compound  space group  case  theory  remark  result
Mg3Cd2ZnSe6  P3m1  -  SG4  -  m_h* (harmonic average over directions) 0.396 m₀; G_VRH 14.70 GPa; Young's modulus E in the Hill approximation 40.24 GPa; elastic constant C11 71.28 GPa; elastic constant C12 42.93 GPa
Nb3Pt2  I4/mmm  -  PET-MAD-S 1.6 (machine-learned potential)  -  elastic constant C44 60.46 GPa; Hill-averaged Poisson ratio 0.384; polycrystalline P-wave velocity 4.199 km/s; polycrystalline transverse sound velocity 1.821 km/s; Debye temperature Θ_D from the average sound velocity 237.3 K
Cd3Pb2Se4Te  R3m  -  HISS+SOC  -  calculated min. direct gap 0.791 eV; m_h* (harmonic average over directions) 0.300 m₀
ZnFe2Se4  C2/m  -  DFT-HSE06  doubtful  formation energy -0.39 eV atom⁻¹
calcium orthosilicate (Ca2SiO4)  I4/mmm  pressure: 16 GPa  rigid-ion Morse (force field)  -  elastic constant C44 74.69 GPa; Hill-averaged Poisson ratio 0.336; polycrystalline P-wave velocity 9.743 km/s; polycrystalline transverse sound velocity 4.839 km/s; Debye temperature Θ_D from the average sound velocity 745.4 K
V3Pd7  C2/m  spin-paired calculation  TASK  -  D(E) averaged from about 0.4 eV below to about 0.4 eV above E_F 1.002 states/eV per atom
KAuCdS2  P2/c  under uniaxial strain of +1% in the [100] direction  DFT-HSE06  -  calculated min. direct gap 3.454 eV; m_h* (harmonic average over directions) 0.925 m₀; strain energy E_s 0.142 meV atom⁻¹; uniaxial stress σ (positive in tension) 0.232 GPa
Sn3Pb3C4Ge2  Pmm2  -  DFT-PBEsol  -  volume per atom 21.0 Å³/atom
YZnGa  Imm2  -1% uniaxial strain along [001]  DFT-PBEsol  -  volume per atom 19.2 Å³/atom
Nb5P  Cmmm  -  PET-OMat-S (machine-learned potential)  without LO-TO splitting  highest-frequency Γ mode without LO–TO splitting 267 cm^-1
UNi2Al3  P6/mmm  -  HISS  not the ground state  D(E) averaged from about 0.2 eV below to about 0.2 eV above E_F 0.344 states/eV per atom; spin polarization ratio near the Fermi energy -11.82 %; largest local spin magnetic moment μ_spin 2.531 Bohr magnetons
ZrAlNi6  P4/mmm  -  DFT-r2SCAN  -  bulk modulus K 194 GPa